| Compound | Space group | Functional | E_form [eV/atom] |
|---|---|---|---|
| SnCdLi2Ge2 | R3m, No. 160 | PBEsol | -0.20 |